Simulation summary

crystal  space group  method  remark  result
Zn₄AuCu₃  P4/mmm, #123  PET-MAD-S 1.6 (machine-learned potential)  -  shear modulus (Hill average) 30.37 GPa; Young's modulus (Hill average) 83.80 GPa; elastic constant C11 120.1 GPa; elastic constant C12 114.6 GPa; elastic constant C13 110.1 GPa; elastic constant C33 133.6 GPa
FeCo2Ni5  P2/m  EAM (force field)  -  shear modulus (Hill average) 71.95 GPa; Young's modulus (Hill average) 189.2 GPa; highest zone-centre vibration of the computed cell 315.8 cm⁻¹; energy of mixing from Co3Ni5 and Fe3Ni5 in the P2/m structure -2.081 meV/atom; Poisson's ratio (Hill average) 0.315; longitudinal speed of sound in a polycrystal 5.508 km/s
Ni₂Pt₇  P3̄1m, #162  SevenNet-0 (machine-learned potential)  -  shear modulus (Hill average) 55.11 GPa; Young's modulus (Hill average) 152.3 GPa; elastic constant C11 325.8 GPa; elastic constant C12 188.2 GPa; elastic constant C13 145.5 GPa; elastic constant C33 323.2 GPa
HgZn3SeTe2S  Pm  PET-OMat-S (machine-learned potential)  -  shear modulus (Hill average) 22.07 GPa; Young's modulus (Hill average) 57.11 GPa; highest zone-centre vibration of the computed cell 269.2 cm⁻¹; energy of mixing from HgZn3SeTe3 and HgZn3SeS3 in the Pmm2 structure 15.75 meV/atom; Poisson's ratio (Hill average) 0.294; longitudinal speed of sound in a polycrystal 3.593 km/s
Pt₃Pd₃Ta₄  Cmmm, #65  MACE-MPA-0 (machine-learned potential)  -  shear modulus (Hill average) 68.43 GPa; Young's modulus (Hill average) 185.3 GPa; highest zone-centre vibration of the computed cell 173.4 cm⁻¹; energy of mixing from Ta2Pd3 and Ta2Pt3 in the I4/mmm structure -13.28 meV/atom; Poisson's ratio (Hill average) 0.354; longitudinal speed of sound in a polycrystal 4.274 km/s
SnGe₃SeTe₃  R3m, #160  PET-OMAD-S (machine-learned potential)  -  shear modulus (Hill average) 17.62 GPa; Young's modulus (Hill average) 45.72 GPa; elastic constant C11 78.38 GPa; elastic constant C12 20.79 GPa; elastic constant C13 29.21 GPa; elastic constant C33 39.15 GPa
Zn4Bi2IBr  I-4  DFT (PBEsol)  -  shear modulus (Hill average) 11.21 GPa; Young's modulus (Hill average) 29.93 GPa; elastic constant C11 37.60 GPa; elastic constant C12 27.93 GPa; elastic constant C13 24.24 GPa; elastic constant C33 44.26 GPa
LaPtSb  F-43m  optB88-vdW  -  shear modulus (Hill average) 29.34 GPa; Young's modulus (Hill average) 78.80 GPa; elastic constant C11 142.6 GPa; elastic constant C12 54.19 GPa; elastic constant C44 22.17 GPa; Poisson's ratio (Hill average) 0.343
Mg₄SiGeO₈  I4̄, #82  SevenNet-0 (machine-learned potential)  -  shear modulus (Hill average) 40.46 GPa; Young's modulus (Hill average) 106.2 GPa; highest zone-centre vibration of the computed cell 875.3 cm⁻¹; energy of mixing from Mg2SiO4 and Mg2GeO4 in the I-42d structure 3.739 meV/atom; Poisson's ratio (Hill average) 0.313
BaV2PdO8  P-3  SevenNet-l3i5 (machine-learned potential)  -  shear modulus (Hill average) 22.99 GPa; Young's modulus (Hill average) 54.72 GPa; elastic constant C11 52.74 GPa; elastic constant C12 4.86 GPa; elastic constant C13 23.54 GPa; elastic constant C33 66.70 GPa
ZnLiKSe₂  I4̄m2, #119  PET-OMat-S (machine-learned potential)  -  shear modulus (Hill average) 11.65 GPa; Young's modulus (Hill average) 30.64 GPa; elastic constant C11 65.97 GPa; elastic constant C12 9.19 GPa; elastic constant C13 12.93 GPa; elastic constant C33 47.36 GPa
BaCuF₃  Pm3̄m, #221  PET-MAD-S 1.6 (machine-learned potential)  -  shear modulus (Hill average) 14.64 GPa; Young's modulus (Hill average) 41.20 GPa; elastic constant C11 110.8 GPa; elastic constant C12 55.28 GPa; elastic constant C44 9.26 GPa; Poisson's ratio (Hill average) 0.407
RhCaP  P6̄m2, #187  PET-OMat-S (machine-learned potential)  -  shear modulus (Hill average) 44.72 GPa; Young's modulus (Hill average) 115.7 GPa; elastic constant C11 206.2 GPa; elastic constant C12 119.2 GPa; elastic constant C13 23.93 GPa; elastic constant C33 142.8 GPa
GaAl₄N₅  Immm, #71  SevenNet-0 (machine-learned potential)  -  shear modulus (Hill average) 158.5 GPa; Young's modulus (Hill average) 398.8 GPa; Poisson's ratio (Hill average) 0.258; longitudinal speed of sound in a polycrystal 10.04 km/s; transverse speed of sound in a polycrystal 5.737 km/s; elastic Debye temperature 928.6 K
BiRbK₂F₆  R3, #146  SevenNet-l3i5 (machine-learned potential)  -  shear modulus (Hill average) 10.83 GPa; Young's modulus (Hill average) 28.53 GPa; elastic constant C11 46.00 GPa; elastic constant C12 24.41 GPa; elastic constant C13 17.97 GPa; elastic constant C33 30.05 GPa
Au₄Tl₂KRbTe₄  C2/m, #12  PET-MAD-S 1.6 (machine-learned potential)  -  shear modulus (Hill average) 15.29 GPa; Young's modulus (Hill average) 39.66 GPa; highest zone-centre vibration of the computed cell 152.3 cm⁻¹; energy of mixing from KTlAu2Te2 and RbTlAu2Te2 in the P-3m1 structure 1.353 meV/atom; Poisson's ratio (Hill average) 0.297; longitudinal speed of sound in a polycrystal 2.563 km/s
Au₂K₂ICl₃  Cm, #8  PET-OMAD-S (machine-learned potential)  -  shear modulus (Hill average) 2.24 GPa; Young's modulus (Hill average) 6.03 GPa; highest zone-centre vibration of the computed cell 339.8 cm⁻¹; Poisson's ratio (Hill average) 0.346; longitudinal speed of sound in a polycrystal 1.512 km/s; transverse speed of sound in a polycrystal 0.733 km/s
CuLuO₂  P6₃/mmc, #194  PET-OMat-S+D3(BJ) (machine-learned potential)  -  shear modulus (Hill average) 57.30 GPa; Young's modulus (Hill average) 150.4 GPa; elastic constant C11 213.1 GPa; elastic constant C12 59.33 GPa; elastic constant C13 91.60 GPa; elastic constant C33 332.1 GPa
TlCo₃Mn₂  Cmmm, #65  PET-OMat-S (machine-learned potential)  -  shear modulus (Hill average) 65.75 GPa; Young's modulus (Hill average) 171.7 GPa; Poisson's ratio (Hill average) 0.306; longitudinal speed of sound in a polycrystal 4.774 km/s; transverse speed of sound in a polycrystal 2.524 km/s; elastic Debye temperature 355.7 K
AgMg2GaS4  I-42m  SevenNet-0 (machine-learned potential)  -  shear modulus (Hill average) 18.29 GPa; Young's modulus (Hill average) 49.31 GPa; elastic constant C11 68.99 GPa; elastic constant C12 46.22 GPa; elastic constant C13 46.75 GPa; elastic constant C33 68.07 GPa
Y₆Ge₃SeS₂  C2/m, #12  PET-OMAD-S (machine-learned potential)  -  shear modulus (Hill average) 43.50 GPa; Young's modulus (Hill average) 109.3 GPa; highest zone-centre vibration of the computed cell 241.0 cm⁻¹; energy of mixing from Y2GeSe and Y2GeS in the R-3m structure 3.991 meV/atom; Poisson's ratio (Hill average) 0.257; longitudinal speed of sound in a polycrystal 4.976 km/s
GaPtV  P6₃/mmc, #194  PET-OMat-S (machine-learned potential)  not the ground state  shear modulus (Hill average) 51.26 GPa; Young's modulus (Hill average) 139.2 GPa; elastic constant C11 277.6 GPa; elastic constant C12 158.9 GPa; elastic constant C13 98.37 GPa; elastic constant C33 228.8 GPa
Nb₂MgO₂F₈  C2/m, #12  HSE06+D3(BJ)  -  shear modulus (Hill average) 10.76 GPa; Young's modulus (Hill average) 28.15 GPa; highest zone-centre vibration of the computed cell 1075 cm⁻¹; Poisson's ratio (Hill average) 0.307
TlAuSe₂  C2, #5  DFT (PBEsol)  -  shear modulus (Hill average) 10.58 GPa; Young's modulus (Hill average) 27.01 GPa; Poisson's ratio (Hill average) 0.277; longitudinal speed of sound in a polycrystal 2.001 km/s; transverse speed of sound in a polycrystal 1.112 km/s; elastic Debye temperature 122.7 K